| compound | system | theory | remark | result |
|---|---|---|---|---|
| HfO₂ in the polar orthorhombic Pca2_1 phase | (011) layer biaxially strained by +3% | HSE06 on r2SCAN+rVV10 geometries | not checked against measurements | calculated band gap 6.14 eV |
| pristine Ru(0001) | surface Ru atom (bonded to 9 Ru, and to C of the adsorbate; 0.1 Å above the adsorbate-free surface's top heavy atom; one of 2 alike) beside reacted GaEt3 (split into C2H5Ga (on Ru) and 2 × C2H5 (on Ru)), adsorption density 0.99 nm⁻² | r2SCAN+rVV10 | other products may be lower | shortest bond length Ru-Ru 2.59 Å; longest bond length Ru-Ru 2.76 Å; bond length Ru-C (to the adsorbate) 2.18 Å |
| reduced-density amorphous InGaZnO₄ (ρ = 5.24 g cm⁻³) | O atom (bonded to 3 In; 3.62 Å from the defect) at interstitial H (charge -1; as H on metal; nearest metals In at 1.9 Å, In at 2.1 Å, Ga at 3.1 Å, Ga at 3.1 Å and Zn at 3.4 Å) | LAK on r2SCAN geometries | such values missed their lab check; a learned potential made the glass; usually not the lowest form at this charge | quadrupole coupling C_Q of ¹⁷O 4.73 MHz |
| CH₃CH₂CH₂CH₃ on the Ni/Si-terminated NiSi(010) surface (b < a < c setting) | - | detailed balance with unit sticking on r2SCAN+rVV10//rev-vdW-DF2 | the same calculation in rev-vdW-DF2 missed its lab check on binding energies | log10 of the desorption rate constant in s⁻¹ (200 °C) 11.1; log10 of the desorption rate constant in s⁻¹ (300 °C) 11.8; log10 of the desorption rate constant in s⁻¹ (400 °C) 12.3 |
| H/Si(001)-(2×1) with unrebonded SB-type steps | reaction SiHSiH3(g) + H* → SiH2(SiH3)* (insertion in a surface bond) at a surface Si atom at a step's edge, 4.73 nm² slab cell | r2SCAN+rVV10 | not checked against measurements; a structure isn't fully relaxed | reaction energy (from the separated reactants to the product) -2.58 eV |
| amorphous SiO₂ surface with 4.1 OH groups per nm² | band of the Si-O stretch of O bonded to Hf and Si (mixed with the symmetric Hf-O stretch of O bonded to Hf and Si; motion of the slab's own bonds; the highest in wavenumber of 3 such; one mode per cell) at the reacting site after the step O-H* + (O)2HfCl2* → (O)3HfCl* + HCl (earlier: HfCl4 binds at O-H and loses Cl as HCl, then the grafted group loses Cl as HCl to another O-H), lateral cell size 1.5 nm² | rev-vdW-DF2 | such values missed their lab check in r2SCAN+rVV10; one small patch, and a learned potential made the glass; the product may have lower forms | harmonic wavenumber 1063 cm-1 |
| O vacancy in the near-interface region of crystalline monoclinic HfO₂(001) on amorphous SiO₂ | 4.6 Å into the amorphous SiO2 from interface 2, at a site bonded to 2 Si, Fermi level at the VBM of monoclinic HfO2, against O2 molecules | r2SCAN | one site in one model; not checked against measurements | formation energy (charge +1) 4.89 eV; formation energy (charge 0) 5.34 eV |
| amorphous In-Ga-Zn oxide (In:Ga:Zn = 1:3:6) | O atom (bonded to 3 Ga and 1 Zn; 3.01 Å from the defect) at an O vacancy holding one H (charge -1; as H on metal; the missing O was bonded to 1 Ga and 3 Zn; nearest metals Ga at 1.8 Å, Zn at 1.9 Å, Zn at 2.2 Å, Zn at 2.6 Å and Zn at 3.3 Å) | HSE06 on r2SCAN geometries | such values missed their lab check; a learned potential made the glass; metals trap two of the electrons, and in HSE06 such forms are almost never as stable as charge +1 | quadrupole coupling C_Q of ¹⁷O -2.41 MHz |